Computed values

| formula | symmetry | system | method | remark | result |
|---|---|---|---|---|---|
| SrCaAu2P2 | P-3m1 | - | DFT-LDA | doubtful: it includes the strain energy of another functional's geometry | E_f -0.96 eV per atom |
| VNi2Si2 | P4/mbm | - | PET-OMat-S (machine-learned potential) | without LO-TO splitting | ω_max(Γ) 419 cm-1 |
| Cu2SnSSe2 | Cmc2_1 | - | r²SCAN+D3(BJ)-ATM | - | E_f -0.36 eV per atom |
| scheelite-type BaWO4 | - | -2% biaxial strain in the (001) plane | r²SCAN | - | strain perpendicular to the (001) plane 2.151 % |
| Ir6Zn3Al2Ga | Immm | +3.6% shear strain between [001] and [010] | SevenNet-l3i5 (machine-learned potential) | without LO-TO splitting | ω_max(Γ) 331 cm-1 |
| Mg2CdTeO6 | R3 | - | r²SCAN | - | computed E_gap 2.68 eV |
| AgCu2Bi | Pmmn | on the lattice of InCu2Bi | GGA-PBEsol | without LO-TO splitting | ω_max(Γ) 212 cm-1 |
| Ti3WRu4 | Pmmm | - | GGA-PBEsol | - | bulk modulus B0 255 GPa |